Simulation summary

monoclinic hafnium oxide, Sr(Hf)-W(Hf), charge -1, spin 1/2, about C1 symmetry, nucleus: O with 1 W at 1.91 Å, 1 Hf at 2.07 Å and 1 Sr at 2.46 Å, 1.91 Å from the atom with the most spin
functional: r2SCAN on HSE06 geometries
remark: in a test radical the isotropic part was over 25% off the all-electron value
isotropic hyperfine interaction with the oxygen-17 nucleus: -4.72 MHz
¹⁷O anisotropic hfi parameter (A∥ − a)/2: -10.2 MHz

alpha-alumina (R-3c, No. 167), Cl(O)-Y(Al), charge 0, spin 1/2, about C1 symmetry, nucleus: O with 4 Al at 1.86 to 1.99 Å, 3.13 Å from the atom with the most spin
functional: PBEsol on HSE06 geometries
remark: this charge is never the stable one
isotropic hyperfine interaction with the oxygen-17 nucleus: -73.7 MHz
¹⁷O anisotropic hfi parameter (A∥ − a)/2: -1.32 MHz
¹⁷O quadrupolar coupling constant CQ: 1.73 MHz
Voronoi spin population of the atom: 0.036 electrons

α-quartz germanium dioxide (P3_121, No. 152), F(O)-V(Ge), charge 0, spin 1/2, about C1 symmetry, nucleus: O with 2 Ge at 1.74 to 1.75 Å, 2.88 Å from the atom with the most spin
functional: DD-PBE0 on HSE06 geometries
isotropic hyperfine interaction with the oxygen-17 nucleus: -9.39 MHz
¹⁷O anisotropic hfi parameter (A∥ − a)/2: -2.30 MHz
¹⁷O quadrupolar coupling constant CQ: -7.62 MHz
Voronoi spin population of the atom: 0.012 electrons

HZO (Pc, No. 7), Mg(Hf)-Y(Hf), polar orthorhombic phase, Hf and Zr in alternate (001) planes, charge 0, spin 1/2, about C1 symmetry, nucleus: O with 2 Zr at 2.09 to 2.10 Å, 1 O at 2.17 Å and 1 Hf at 2.63 Å, with the most spin
functional: PBEsol on HSE06 geometries
remark: a lower, rearranged state exists
isotropic hyperfine interaction with the oxygen-17 nucleus: -27.3 MHz
¹⁷O anisotropic hfi parameter (A∥ − a)/2: -78.5 MHz
¹⁷O quadrupolar coupling constant CQ: -7.65 MHz
Voronoi spin population of the atom: 0.511 electrons

m-zirconia, Ga(Zr) center, charge 0, spin 1/2, about C1 symmetry, nucleus: O with 3 Zr at 2.05 to 2.20 Å, 2.73 Å from the atom with the most spin
functional: r2SCAN on HSE06 geometries
remark: a lower, rearranged state exists; in a test radical the isotropic part was over 25% off the all-electron value
isotropic hyperfine interaction with the oxygen-17 nucleus: -13.3 MHz
¹⁷O anisotropic hfi parameter (A∥ − a)/2: -10.9 MHz

monoclinic gallium oxide, Mg(Ga)-Zn(Ga), charge -1, spin 1/2, on the Ga site with 4 O at a mean 1.84 Å and the Ga site with 6 O at a mean 2.00 Å, about C1 symmetry, nucleus: O with 3 Ga at 1.86 to 1.99 Å, 2.53 Å from the atom with the most spin
functional: HSE06 hybrid DFT
isotropic hyperfine interaction with the oxygen-17 nucleus: -30.2 MHz
¹⁷O anisotropic hfi parameter (A∥ − a)/2: -21.5 MHz
¹⁷O quadrupolar coupling constant CQ: 3.58 MHz
η_EFG: 0.03
Voronoi spin population of the atom: 0.122 electrons
atomic s spin population ρs (PAW sphere): 0.005 electrons

magnesium oxide (Fm-3m, No. 225), Pt(Mg) center, charge 0, spin 1, about Oh symmetry, nucleus: O with 5 Mg at 2.02 to 2.12 Å and 1 Pt at 2.23 Å, 2.23 Å from the atom with the most spin, mean of 6 alike
functional: PBEsol on HSE06 geometries
isotropic hyperfine interaction with the oxygen-17 nucleus: -37.0 MHz
¹⁷O anisotropic hfi parameter (A∥ − a)/2: -9.47 MHz
¹⁷O quadrupolar coupling constant CQ: -3.13 MHz
Voronoi spin population of the atom: 0.114 electrons

cubic Y2O3 (Ia-3), Si on Y's site next to a vacancy of O, charge +2, spin 1/2, on the Y site with 6 O at a mean 2.28 Å, about C1 symmetry, nucleus: O with 4 Y at 2.19 to 2.34 Å, 2.19 Å from the atom with the most spin
functional: DD-PBE0 on HSE06 geometries
isotropic hyperfine interaction with the oxygen-17 nucleus: -19.9 MHz
¹⁷O anisotropic hfi parameter (A∥ − a)/2: -4.65 MHz
Voronoi spin population of the atom: 0.072 electrons